Calculated properties

| crystal | symmetry | system | theory | density of states within about 0.2 eV of the Fermi level [states/eV per atom] |
|---|---|---|---|---|
| Ti2Sr2AsSbOF2 | No. 107 | (100) slab, film thickness 6.1 Å | r2SCAN | 0.421 |
| TaMo | P4/nmm | - | vdW-DF3-opt1 | 0.658 |